DFT results

[r²SCAN] Sn2Cr in No. 70: plasma energy ħω_p = 2.74 eV, root-mean-square Fermi velocity = 3.47 ×10⁵ m/s, λ × ρ0 = 24.8 ×10⁻¹⁶ Ω m², lowest free-carrier plasma energy = 2.43 eV, maximum plasma energy ħω_p = 3.00 eV, best-axis ρλ = 20.8 ×10⁻¹⁶ Ω m²
[r²SCAN] Co2FeHf2 in No. 71: plasma energy ħω_p = 2.83 eV, root-mean-square Fermi velocity = 2.45 ×10⁵ m/s, λ × ρ0 = 16.3 ×10⁻¹⁶ Ω m², lowest free-carrier plasma energy = 2.39 eV, maximum plasma energy ħω_p = 3.47 eV, best-axis ρλ = 11.1 ×10⁻¹⁶ Ω m²
[r²SCAN] SnPd8Ge2 in No. 12: plasma energy ħω_p = 4.76 eV, root-mean-square Fermi velocity = 5.96 ×10⁵ m/s, λ × ρ0 = 13.8 ×10⁻¹⁶ Ω m², lowest free-carrier plasma energy = 3.81 eV, maximum plasma energy ħω_p = 5.24 eV, best-axis ρλ = 11.8 ×10⁻¹⁶ Ω m²
[r²SCAN] Y5Co4Si10 in P4/mbm: plasma energy ħω_p = 2.92 eV, root-mean-square Fermi velocity = 3.57 ×10⁵ m/s, λ × ρ0 = 22.3 ×10⁻¹⁶ Ω m², lowest free-carrier plasma energy = 1.78 eV, maximum plasma energy ħω_p = 4.39 eV, best-axis ρλ = 10.8 ×10⁻¹⁶ Ω m²
[r²SCAN] V2Pd8Ga in C2/m: plasma energy ħω_p = 2.24 eV, root-mean-square Fermi velocity = 1.95 ×10⁵ m/s, λ × ρ0 = 21.1 ×10⁻¹⁶ Ω m², lowest free-carrier plasma energy = 2.06 eV, maximum plasma energy ħω_p = 2.36 eV, best-axis ρλ = 18.7 ×10⁻¹⁶ Ω m²
[r²SCAN] ScZr7 in Fm-3m: plasma energy ħω_p = 5.24 eV, root-mean-square Fermi velocity = 4.17 ×10⁵ m/s, λ × ρ0 = 7.88 ×10⁻¹⁶ Ω m²
[r²SCAN] Zn2Fe6C in No. 123: plasma energy ħω_p = 3.69 eV, root-mean-square Fermi velocity = 3.18 ×10⁵ m/s, λ × ρ0 = 14.6 ×10⁻¹⁶ Ω m², lowest free-carrier plasma energy = 2.97 eV, maximum plasma energy ħω_p = 4.00 eV, best-axis ρλ = 12.7 ×10⁻¹⁶ Ω m²
[r²SCAN] Cu2YLa in No. 38: plasma energy ħω_p = 3.24 eV, root-mean-square Fermi velocity = 3.54 ×10⁵ m/s, λ × ρ0 = 17.8 ×10⁻¹⁶ Ω m², lowest free-carrier plasma energy = 2.82 eV, maximum plasma energy ħω_p = 3.56 eV, best-axis ρλ = 15.7 ×10⁻¹⁶ Ω m²
[r²SCAN] Ba4Pd2Pt in I-42d: plasma energy ħω_p = 1.84 eV, root-mean-square Fermi velocity = 3.37 ×10⁵ m/s, λ × ρ0 = 54.2 ×10⁻¹⁶ Ω m², lowest free-carrier plasma energy = 1.81 eV, maximum plasma energy ħω_p = 1.89 eV, best-axis ρλ = 51.1 ×10⁻¹⁶ Ω m²
[r²SCAN] Sn4Cu2SrBa in No. 38: plasma energy ħω_p = 4.08 eV, root-mean-square Fermi velocity = 6.71 ×10⁵ m/s, λ × ρ0 = 21.3 ×10⁻¹⁶ Ω m², lowest free-carrier plasma energy = 2.34 eV, maximum plasma energy ħω_p = 4.78 eV, best-axis ρλ = 16.3 ×10⁻¹⁶ Ω m²
[r2SCAN+rVV10] La8As3SeS4 in No. 166: plasma energy ħω_p = 3.71 eV, root-mean-square Fermi velocity = 5.87 ×10⁵ m/s, λ × ρ0 = 22.1 ×10⁻¹⁶ Ω m², lowest free-carrier plasma energy = 3.61 eV, maximum plasma energy ħω_p = 3.91 eV, best-axis ρλ = 20.3 ×10⁻¹⁶ Ω m²
[r²SCAN] Ga2ZnZr6 in No. 189: plasma energy ħω_p = 2.26 eV, root-mean-square Fermi velocity = 1.96 ×10⁵ m/s, λ × ρ0 = 21.7 ×10⁻¹⁶ Ω m², lowest free-carrier plasma energy = 1.79 eV, maximum plasma energy ħω_p = 2.99 eV, best-axis ρλ = 13.7 ×10⁻¹⁶ Ω m²